First-principles data

compound  system  method  remark  result
TaF2(OH) + F⁺ dissociation channel of isolated TaF3(OH)⁺  -  ωB97M-V//ωB97X-D3(BJ)  not checked against measurements  D(0 K) 16.09 eV
hydroxylated monoclinic HfO2(-111) surface (2.3 terminal OH/nm², 2.3 bridging OH/nm²)  F atom (bonded to C; one of 3 alike) of intact adsorbed CF3COOH, adsorbate coverage of 0.76 per nm²  r2SCAN on r2SCAN+rVV10 geometries  at best metastable, as a reacted form is lower; a bond of the surface opens  F Bader charge (ground state) -0.66 e; Bader charge on core-ionised F, counting the hole's positive charge 0.07 e; screening electrons gained by the adsorbate with the core hole (Bader count, which overstates charge transfer) 0.15; range of initial-state F 1s core-level shifts among like atoms (max − min) 0.13 eV